gaseous Hf(NMe2)3, name: tris(dimethylamido)hafnium; B2GP-PLYP-D3(BJ)//ωB97X-D3(BJ) (remark: not checked against measurements; more diffuse functions might bind the anion more); adiabatic electron affinity 0.21 eV; VDE (anion) 0.25 eV
gaseous CN, name: cyano radical; r2SCAN-D4//ωB97X-D3(BJ) (remark: this method's mean absolute error is over its lab check's limit); adiabatic electron affinity 3.78 eV
gaseous ZrF4(NHMe2), name: (dimethylamine)tetrafluorozirconium; PBE0-D3(BJ)//ωB97X-D3(BJ) (remark: not checked against measurements; the ion is at best metastable; a dipole-bound anion wouldn't show in this basis); adiabatic electron affinity -0.10 eV
gaseous CoCl(NHMe2), name: chloro(dimethylamine)cobalt; ωB97M-V//ωB97X-D3(BJ) (remark: not checked against measurements; the ion is at best metastable); AEA to a weakly bound anionic complex of fragments -0.03 eV
gaseous Sb(SiMe3)3, name: tris(trimethylsilyl)antimony; ωB97M-V//ωB97X-D3(BJ) (remark: not checked against measurements; the ion is at best metastable); adiabatic electron affinity -0.47 eV; VDE (anion) 1.03 eV
gaseous Rh(O2CH), name: (formato)rhodium; B2GP-PLYP-D3(BJ)//ωB97X-D3(BJ) (remark: not checked against measurements; a ground state's spin is unsure); adiabatic electron affinity 1.08 eV; VDE (anion) 1.40 eV
gaseous Hf(MeCp)Me(OMe), name: methoxo(methyl)(methylcyclopentadienyl)hafnium; PBE0-D3(BJ)//ωB97X-D3(BJ) (remark: not checked against measurements; more diffuse functions might bind the anion more); adiabatic electron affinity 0.13 eV; VDE (anion) 0.15 eV
gaseous TaMe2, name: dimethyltantalum; B2GP-PLYP-D3(BJ)//ωB97X-D3(BJ) (remark: not checked against measurements; spin-contaminated; a ground state's spin is unsure); adiabatic electron affinity 0.44 eV
gaseous GaH2(NMe2), name: (dimethylamido)dihydridogallium; CCSD(T)//ωB97X-D3(BJ) (remark: not checked against measurements; the ion is at best metastable); adiabatic electron affinity -0.04 eV; VDE (anion) 0.69 eV
gaseous ZrCl2I, name: dichloroiodozirconium; B2GP-PLYP-D3(BJ)//ωB97X-D3(BJ) (remark: not checked against measurements; a ground state's spin is unsure); adiabatic electron affinity 1.46 eV
gaseous ZrCp(NMe2), name: (cyclopentadienyl)(dimethylamido)zirconium; r2SCAN-D4//ωB97X-D3(BJ) (remark: not checked against measurements; a ground state's spin is unsure); adiabatic electron affinity 0.42 eV; VDE (anion) 0.40 eV
gaseous HfCp2F2, name: bis(cyclopentadienyl)difluorohafnium; r2SCAN-D4//ωB97X-D3(BJ) (remark: not checked against measurements; more diffuse functions might bind the anion more; the ion is at best metastable; a dipole-bound anion wouldn't show in this basis); adiabatic electron affinity -0.09 eV
gaseous Rh(C4H6), name: (butadiene)rhodium; r2SCAN-D4//ωB97X-D3(BJ) (remark: not checked against measurements; a ground state's spin is unsure); adiabatic electron affinity 0.52 eV; VDE (anion) 0.68 eV
gaseous BHCl2, name: dichloroborane; r2SCAN-D4//ωB97X-D3(BJ) (remark: not checked against measurements); adiabatic electron affinity 0.40 eV; VDE (anion) 1.36 eV
gaseous PH2(CF3), name: (trifluoromethyl)phosphine; r2SCAN-D4//ωB97X-D3(BJ) (remark: not checked against measurements; the ion is at best metastable); adiabatic electron affinity -0.43 eV; VDE (anion) 1.22 eV
gaseous Zr(OMe)4(OH2), name: aquatetramethoxozirconium; B2GP-PLYP-D3(BJ)//ωB97X-D3(BJ) (remark: not checked against measurements; the ion is at best metastable); AEA to a weakly bound anionic complex of fragments -0.43 eV; VDE (anion optimizes to a loose complex of fragments) 1.37 eV
gaseous Mo(Me-amd)2, name: bis(N,N'-dimethylacetamidinato)molybdenum; ωB97M-V//ωB97X-D3(BJ) (remark: not checked against measurements; the ion is at best metastable); adiabatic electron affinity EA_ad (anion undergoes rearrangement) -0.81 eV; VDE (rearranged anion) 1.19 eV
gaseous Nb(NMe2)4, name: tetrakis(dimethylamido)niobium; B2GP-PLYP-D3(BJ)//ωB97X-D3(BJ) (remark: not checked against measurements; a ground state's spin is unsure; the ion is at best metastable); adiabatic electron affinity -0.37 eV; VDE (anion) 0.08 eV
gaseous Al(vinyl), name: vinylaluminium; PBE0-D3(BJ)//ωB97X-D3(BJ) (remark: not checked against measurements; more diffuse functions might bind the anion more; the ion is at best metastable); adiabatic electron affinity 0.28 eV; VDE (anion) 0.31 eV
gaseous Ni(C2H4)(CO)3, name: tricarbonyl(ethylene)nickel; r2SCAN-D4//ωB97X-D3(BJ) (remark: not checked against measurements); AEA to a weakly bound anionic complex of fragments 0.71 eV; VDE (anion optimizes to a loose complex of fragments) 1.56 eV
gaseous MoF(NH2), name: amidofluoromolybdenum; CCSD(T)//ωB97X-D3(BJ) (remark: not checked against measurements; a ground state's spin is unsure); adiabatic electron affinity 0.83 eV; VDE (anion) 0.84 eV
gaseous CH2CN, name: cyanomethyl radical; PBE0-D3(BJ)//ωB97X-D3(BJ) (remark: this method's mean absolute error is over its lab check's limit); adiabatic electron affinity 1.45 eV
gaseous Fe(CO)5, name: pentacarbonyliron; B2GP-PLYP-D3(BJ)//ωB97X-D3(BJ) (remark: not checked against measurements; the double hybrid and the other functionals disagree; spin-contaminated); adiabatic electron affinity -1.17 eV; VDE (anion) 0.49 eV
gaseous C2F4, name: tetrafluoroethylene; r2SCAN-D4//ωB97X-D3(BJ) (remark: this method's mean absolute error is over its lab check's limit; the ion is at best metastable); adiabatic electron affinity 0.12 eV